Computed values

Task: estimate the HSE06@PBE result for a (010) slab of Sr₃As₄ [Fdd2] (4.4 Å slab).
Answer: E_vac − E_CBM 2.10 eV

Task: estimate the LDA result for a (112̄0) slab of 2H-LiNbS₂ (8.3 Å slab).
Answer: E_vac − E_CBM 4.19 eV

Q: What does PBEsol give for a (010) slab of In₄AlP₃Sb₂ [R3m] (6.4 Å slab)?
A: The E_vac − E_CBM is 4.67 eV.

Task: estimate the PBE result for the (010) surface of LiSbSe2 [Cm] (8.4 Å film).
Answer: E_vac − E_CBM 4.76 eV

Q: What does PBEsol+D3(BJ) give for a sheet of Al2TeSe [R3m] (1 layer) (remark: doubtful)?
A: The E_vac − E_CBM is 3.88 eV.

Q: What does r2SCAN+D3(BJ) give for a two-dimensional crystal of ScAlSe₃ [P3m1] (1 ML) (remark: doubtful)?
A: The E_vac − E_CBM is 3.00 eV.

Task: estimate the PBEsol result for a slab cut parallel to the (001) plane of Al₂Si₂O₇ (roughly 9 angstroms thick, using the ordered phase's crystallographic axes).
Answer: E_vac − E_CBM 2.21 eV

Q: What does PBE+D3(BJ) give for a slab cut parallel to the (110) plane of LiZnP (thickness of about 14 Å, with substitution of the outermost Li by Cu)?
A: The E_vac − E_CBM is 4.27 eV.

Q: What does PBE give for a (112̄0) slab of GaAlNP [P3m1] (5.3 Å slab)?
A: The E_vac − E_CBM is 4.40 eV.

Task: estimate the LDA result for the (10-10) surface of Al5InN6 [P31m] (9.6 Å film).
Answer: E_vac − E_CBM 3.89 eV

Q: What does PBEsol give for a (010) slab of Mg₂Zn₃Te₅ [R3m] (4.4 Å slab)?
A: The E_vac − E_CBM is 3.00 eV.

Q: What does HSE06 give for a (100) slab of α-cristobalite SiO₂ (5.1 Å slab)?
A: The E_vac − E_CBM is 2.46 eV.
In the lab, SiO2 (phase not stated) shows an electron affinity of 0.9 eV.